DFT results

Formula & Symmetry & Theory & Effective hole mass parallel to a [m_e] & c-axis hole mass m$_h$,c [m_e] & Hole effective mass along [010] [m_e] \\
\hline
sodium sulfide Na$_2$S$_5$ & Pba2 & r²SCAN & 1.6 & 2.1 & 4.6 \\